* alpha-Al2O3, P-on-O substitution, charge 0, spin 1/2, about C2 symmetry, nucleus: Al with 5 O at 1.78 to 2.12 Å and 1 P at 2.12 Å, 2.12 Å from the atom with the most spin, mean of 2 alike: PBEsol on HSE06 geometries (remark: the isotropic part lacks core polarization) a_iso(²⁷Al) -18.3 MHz, ²⁷Al anisotropic hyperfine constant b (A∥ = a + 2b) 0.86 MHz